trigonal Au1 Ni1 Sn2 (P-3m1) | LDA | ΔEf: -0.3 eV per atom
body-centered cubic Nb, ISPIN = 1 | r²SCAN | ΔEf: 0.0 eV per atom